{"compound": "rhombohedral diantimony tritelluride", "system": "Si_i", "method": "HSE06", "shortest Si–Te bond length, q = +2 [angstrom]": 2.53}